DFT results

transition-state theory on rev-vdW-DF2//r2SCAN+rVV10 predicts that tetrakis(ethylmethylamido)hafnium adsorbed on β-Si3N4(0001) slab carrying 6.0 OH and 6.0 NH surface groups per nm² (1.50 nm² surface unit cell, gas-phase pressure of 10 Pa) (remark: not checked against measurements; the slab has a lower form) has a base-10 logarithm of the equilibrium fractional coverage of the intact adsorbate at 250 °C, without reactions of -7.4.